Computed values

When RuSe2 (P63/mmc) is calculated with LDA (remark: doubtful: it includes the strain energy of another functional's geometry), the relative energy (pyrite phase = 0) is 379.9 meV/atom. When RuS2 (Pnnm) is calculated with PET-OMat-S+D3(BJ) (machine-learned potential), the relative energy (pyrite phase = 0) is 48.15 meV/atom.